First-principles data

Crystal, Space group, System, Method, Remark, Result
Pt3YGe, P4mm, -, optB88-vdW, -, density of states within about 0.2 eV of the Fermi level 0.394 states/eV per atom
Mn4WTi, F-43m, -, DFT-HSE06, -, density of states within about 0.2 eV of the Fermi level 0.669 states/eV per atom
PtNbSSe3, P3m1, -, rVV10, -, density of states within about 0.2 eV of the Fermi level 0.490 states/eV per atom; shear modulus (Hill average) 23.86 GPa; Young's modulus (Hill average) 60.48 GPa; elastic constant C11 124.9 GPa; elastic constant C12 37.53 GPa; elastic constant C13 22.73 GPa
AuAg2Sn4, C2/m, -, DFT (LDA), -, density of states within about 0.2 eV of the Fermi level 0.396 states/eV per atom
FeCo2Ni, I-4m2, -, DFT-PBEsol, -, density of states within about 0.2 eV of the Fermi level 0.841 states/eV per atom; mean Fermi velocity 3.225 10⁵ m/s; spin polarisation near the Fermi level -55.93 %; largest spin moment on one atom 2.552 μB; magnetocrystalline anisotropy (positive for an easy axis) 0.035 meV/atom; magnetocrystalline anisotropy per volume (positive for an easy axis) 0.531 MJ/m³
ZnRuY2C, P4/mmm, -2% biaxial strain in the (100) plane, DFT-r2SCAN, -, "density of states within about 0.2 eV of the Fermi level 0.272 states/eV per atom; energy relative to the unstrained cell 17.43 meV/atom; mean in-plane stress, positive in tension -7.685 GPa"
GaZn3Au4Ca2, P-4m2, -3% uniaxial strain along [110], vdW-DF-C09, doubtful, density of states within about 0.2 eV of the Fermi level 0.402 states/eV per atom
Ga4Ag3Pt, R3, -, DFT (LDA), -, density of states within about 0.2 eV of the Fermi level 0.391 states/eV per atom
GeSbTe3, P21/m, -, SCAN+rVV10, doubtful, density of states within about 0.2 eV of the Fermi level 0.550 states/eV per atom
Co6IrMo, P4/mmm, -, DFT (LDA), -, density of states within about 0.2 eV of the Fermi level 1.589 states/eV per atom; spin polarisation near the Fermi level 13.73 %; largest spin moment on one atom 0.729 μB
Al3NiPt2, P-4m2, at 12 GPa, DFT-PBEsol, -, density of states within about 0.2 eV of the Fermi level 0.469 states/eV per atom
Ni2PdHfSi4, Pm, +2.4% uniaxial strain along [001], DFT-r2SCAN, doubtful: this method may have relaxed the cell to another structure than the given one, "density of states within about 0.2 eV of the Fermi level 0.359 states/eV per atom; energy relative to the unstrained cell 2.318 meV/atom; uniaxial stress, positive in tension 2.522 GPa"
AlPtLaO6, P312, -, DFT-r2SCAN, -, density of states within about 0.2 eV of the Fermi level 0.894 states/eV per atom
AlTi4, I4/mmm, -, DFT-PBEsol, -, density of states within about 0.2 eV of the Fermi level 1.296 states/eV per atom
FeAc2NaSe6, Fm-3m, -, r²SCAN+rVV10, -, density of states within about 0.2 eV of the Fermi level 0.429 states/eV per atom; largest spin moment on one atom 2.885 μB
La6C2SnSb, Fm-3m, -, AM05, -, density of states within about 0.2 eV of the Fermi level 0.638 states/eV per atom
B4N2PSb, Cm, "-3% biaxial strain in the (100) plane, other dimensions held", r²SCAN-L, -, density of states within about 0.2 eV of the Fermi level 0.108 states/eV per atom
ZrVS2Se2, P-6m2, on the lattice of MoVS2Se2, rVV10, -, density of states within about 0.2 eV of the Fermi level 0.638 states/eV per atom; spin polarisation near the Fermi level -28.56 %; largest spin moment on one atom 0.756 μB
TiZrSe3Te, Cm, -, SCAN, -, density of states within about 0.2 eV of the Fermi level 0.185 states/eV per atom
Y3Co2Si3, C2/m, -, DFT-PBEsol, -, density of states within about 0.2 eV of the Fermi level 0.602 states/eV per atom
Li3LaAg4, R-3m, -, DFT-PBEsol, -, density of states within about 0.2 eV of the Fermi level 0.437 states/eV per atom
SnY4N5, I4/m, -, DFT-PBEsol, -, density of states within about 0.2 eV of the Fermi level 0.255 states/eV per atom
Rh2NbMg, Fm-3m, -, DFT-r2SCAN, -, density of states within about 0.2 eV of the Fermi level 0.772 states/eV per atom; mean Fermi velocity 2.918 10⁵ m/s; elastic constant C11 177.2 GPa; elastic constant C12 196.7 GPa
Sr5Ag, P4/mmm, -, DFT (LDA), -, density of states within about 0.2 eV of the Fermi level 1.040 states/eV per atom; shear modulus (Hill average) 11.08 GPa; Young's modulus (Hill average) 28.92 GPa; elastic constant C11 48.55 GPa; elastic constant C12 4.69 GPa; elastic constant C13 20.26 GPa